Calculated properties

compound & case & method & remark & vertical level above valence band of amorphous InGaZnO4 (charge 0 to +1) [eV] & relaxation energy after the vertical transition (charge 0 to +1) [eV] & mass-weighted displacement ΔQ between the charge states (+1/0) [amu^½ Å] \\
\hline
near-interfacial V_O in an amorphous Al₂O₃/InGaZnO₄ bilayer, both layers amorphous & d = 3.2 Å from interface 1 into a-Al₂O₃, local coordination 4 × Al & HSE & one site in one model; one charge is only metastable; this method missed its lab check; includes rebonding & 1.63 & 1.81 & 5.3 \\
interstitial H atom in the vicinity of the a-SiO₂/a-InGaZnO₄ interface & site in a-InGaZnO₄ at 4.0 Å from interface no. 2, bound to 1 O in the +1 state and to 1 Ga in the -1 state & HSE & one site in one model; one charge is only metastable; its depth differs with its charge; this method missed its lab check; includes rebonding & 0.22 & 5.65 & 16.7 \\